We ran r²SCAN+rVV10 on trimethylchlorosilane (TMCS) adsorbed on clean Rh(111) (1.01 intact molecules per nm²) (remark: at best metastable, as a reacted form is lower in r2SCAN+rVV10) and found that its shortest bond from adsorbate Cl to surface Rh is 2.49 Å and its largest change in Si-Cl bond length on adsorption is 0.057 Å.